HgNaSbS4 (I-4, #82) by r2SCAN => lattice parameter along the a axis 6.545 Å, cell parameter along the c axis 9.638 Å, crystallographic density D_x 3.810 g/cm^3, average nearest-neighbor distance 2.441 Å
BaZnAuGa2 (Imm2), on the lattice of BaMgAuGa2 by r2SCAN+SOC => density of electronic states g(E) within roughly 0.2 eV on either side of the Fermi level 0.443 states/eV per atom
ZnMgSe2 (I-42d, #122) by SCAN+rVV10 => mean atomic volume 24.1 Å³ per atom
Ni2ZnSb (Fm-3m, #225) by OFR2 => density of electronic states g(E) within roughly 0.2 eV on either side of the Fermi level 0.351 states/eV per atom, ⟨v_F⟩ 6.952 10⁵ m/s
Ni2ZrSi2 (Fmmm, #69) by r2SCAN => lattice parameter along the a axis 5.304 Å, b 5.307 Å, cell parameter along the c axis 9.637 Å, crystallographic density D_x 6.484 g/cm^3, average nearest-neighbor distance 2.381 Å, Zr–neighbour distance averaged over the 16 closest atoms 2.975 Å
YAu2Ge2 (I4/mmm), on the lattice of YPd2Ge2 by LDA (VWN) => density of electronic states g(E) within roughly 0.2 eV on either side of the Fermi level 0.248 states/eV per atom
Ba3B2Ti3O12 (P-62m, #189), +1.6% biaxial strain in the (0001) plane by HISS => calculated smallest direct gap 4.948 eV
GeS2 (P4_2/mnm, #136) by LDA => max. Γ phonon freq. (computed cell) 384.6 cm⁻¹
In2B2N3As (Pmm2, #25) by HSE06 => lowest ω_opt(Γ) (< 0 if imaginary) -267.5 cm⁻¹
VTiGe2Si2 (C2, #5) by r2SCAN => resistivity ρ at 300 K 17.9 μΩ·cm
AuCu (P213) by HSE12 => calculated bandgap energy 0.00 eV
Pt2TiScCa (I-4m2, #119) by PET-OMAD-S (machine-learned potential) => K_0 102 GPa